Computed values

Ge2 Pb1 Si1 [Pmm2, no. 25], +1.6% uniaxial deformation along [100], cell otherwise fixed by PBEsol => N(E) within ~0.2 eV of E$_F$ 0.080 states/eV per atom, E$_{strain}$ 2.024 meV atom⁻¹, longitudinal stress in uniaxial tension (+) or compression (−) 1.568 GPa
O6 Ru1 Sn1 Sr2 [I4/m, no. 87], uniaxially strained by +1% along [001] by PBEsol => lattice constant a 5.562 Å, lattice parameter c 8.188 Å, ρ$_{calc}$ 6.437 g/cc, mean nearest-neighbour distance 2.109 Å, d$_{min}$(Sn–first shell) 2.045 Å, largest Sn–ligand distance in the first coordination shell 2.094 Å
Sn2S2SeTe [P3m1] by PBE+D3 (remark: without LO-TO splitting) => highest phonon wavenumber at q = 0 (without LO–TO splitting) 298 cm-1
S5 Se1 Sn3 [P3m1, no. 156] by PET-OMAD-S+D3(BJ) (machine-learned potential) => single-crystal elastic constant C44 16.12 GPa, Poisson's ratio ν$_H$ in the Hill approximation 0.260
NiPd [Pm-3m] by SevenNet-l3i5 (machine-learned potential) (remark: doubtful: the cell is unstable against strain in DFT) => single-crystal elastic constant C11 133.4 GPa, single-crystal elastic constant C12 165.5 GPa, single-crystal elastic constant C44 94.37 GPa
Al3 In3 N5 P1 [P3m1, no. 156] by PET-OMAD-S (machine-learned potential) (remark: without LO-TO splitting) => highest phonon wavenumber at q = 0 (without LO–TO splitting) 763 cm-1
Al1 Ga1 N1 P1 [Pm, no. 6], strained +1.5% in shear between [001] and [100] by PBE (remark: without LO-TO splitting) => highest phonon wavenumber at q = 0 (without LO–TO splitting) 656 cm-1
B1 Ga1 P2 [P-4m2, no. 115] by r2SCAN => orientationally averaged effective hole mass (harmonic average) 0.243 m_0
As3 Ga1 In2 [P3m1, no. 156], (0001) in-plane biaxial strain of +1.5% by r²SCAN+D4 => atomic volume 26.9 Å³ per atom
Ru [Fm-3m, no. 225] by WC => N(E) within ~0.2 eV of E$_F$ 1.056 states/eV per atom, average v$_F$ 6.915 10⁵ m/s
zinc-blende SiGe [F-43m], -0.75% biaxial strain in the (001) plane by r2SCAN => theoretical E$_g$ (direct) 2.209 eV
Co2 Fe1 Ni1 [P4/mmm, no. 123], (100) in-plane biaxial strain of +1% by revTPSS => N(E) within ~0.2 eV of E$_F$ 0.807 states/eV per atom, average v$_F$ 3.452 10⁵ m/s, spin polarization around the Fermi energy -62.66 %, largest on-site spin moment 2.657 Bohr magnetons
Nb2 O6 Sr1 [P4/mmm, no. 123], (001) plane strained biaxially by +2.25%, remaining dimensions unchanged by PBEsol => lowest zone-centre optic mode frequency (negative when imaginary) -227.4 cm-1, mean electronic dielectric constant ε$_∞$ 6.269, n$_{avg}$ (long-wavelength limit, mean over directions) 2.504, extraordinary minus ordinary refractive index -0.022
Cd6S5Se [P3m1] by Stillinger-Weber (force field) => atomic volume 25.3 Å³ per atom
O6 Sn1 Sr2 Zr1 [P4/m, no. 83] by MACE-MPA-0+D3(BJ) (machine-learned potential) => B$_0$ 147 GPa
K2MgF4 [I4/mmm] by PET-MAD-S 1.6 (machine-learned potential) => B$_0$ 54 GPa